Calculated properties

Task: estimate the HSE06 hybrid DFT result for AgNi3Al4 in P4/mmm.
Answer: bulk modulus 151 GPa

Q: What does r2SCAN meta-GGA give for GeSi3C3 in R3m (at 10 GPa)?
A: The lattice constant a is 2.942 Å, the lattice constant c is 63.78 Å, the density is 4.021 g/cm³, the mean distance to the nearest neighbour is 1.886 Å, the shortest distance from Ge to its first shell of neighbours is 1.882 Å and the longest distance from Ge to its first shell of neighbours is 2.942 Å.

Task: estimate the HSE06 hybrid DFT result for cubic Sc2Ru6B in #225.
Answer: calculated band gap 0.00 eV

Task: estimate the DFT (PBEsol) result for a freestanding sheet of ordered SnSe0.5Te0.5.
Answer: electron affinity 3.53 eV